First-principles data

Na₄WO₅(1-22) surface (P-1, triclinic); r²SCAN; surface energy: 0.72 J/m²
BiScO4 (P2/c); evGW0; calculated band gap: 2.91 eV